B2Nb2Ru in #128 | r2SCAN | net magnetization 0.00 Bohr magnetons per atom
AgAl4K2O8Rb in #19 | r2SCAN+rVV10 | net magnetization 0.00 Bohr magnetons per atom
Ag2O2Zn in #15 | r2SCAN | net magnetization 0.00 Bohr magnetons per atom
BeSiZr in #62 | r2SCAN | net magnetization 0.00 Bohr magnetons per atom